First-principles data

- GaRhY(010) surface in Pnma, 4.3 Å thin film: r²SCAN surface energy σ 1.43 J m-2
- Hg4CdSeTe4(100) surface in Imm2, 9.1 Å thin film: mBEEF (remark: doubtful: it includes the strain energy of another functional's geometry) surface energy σ 0.14 J m-2
- ZnNiRh4(010) surface in C2/m, 11.8 Å thin film: HSE06 (remark: doubtful: it includes the strain energy of another functional's geometry) surface energy σ 2.48 J m-2
- Hf3C2N(10-10) surface in P-3m1, 5.6 Å thin film: vdW-DF3-opt2 (remark: doubtful: it includes the strain energy of another functional's geometry) surface energy σ 4.18 J m-2
- AlPtTa(110) surface in F-43m, 14.9 Å thin film: PBEsol surface energy σ 2.60 J m-2
- CrGeO4(110) surface in I4_1md, 8.8 Å thin film: LDA (remark: doubtful: it includes the strain energy of another functional's geometry) surface energy σ 1.55 J m-2
- CuPt3Mn(001) surface in Cmcm, 3.9 Å thin film: SevenNet-l3i5 (machine-learned potential) (remark: not the ground state) surface energy σ 1.67 J m-2
- Al8In(100) surface in I4/mmm, 4.4 Å thin film: LDA (remark: doubtful: it includes the strain energy of another functional's geometry) surface energy σ 1.09 J m-2
- MoTa7(11-20) surface in R-3m, 6.9 Å thin film: PET-OMat-S (machine-learned potential) surface energy σ 2.33 J m-2
- NbTi2CN2(110) surface in I4mm, 4.3 Å thin film: r²SCAN surface energy σ 1.57 J m-2
- ZnAgPd3(001) surface in C2/m, 7.0 Å thin film: r2SCAN+SOC (remark: doubtful: it includes the strain energy of another functional's geometry) surface energy σ 1.46 J m-2
- CuKCl2(11-20) surface in R-3m, 9.7 Å thin film: PET-OMAD-S (machine-learned potential) surface energy σ 0.10 J m-2